DFT results

Task: estimate the mBJ result for Al8P7As (Fmm2) (on the lattice of Ga8P7As) (remark: doubtful).
Answer: hole mass (harmonic mean over directions) 0.411 m_e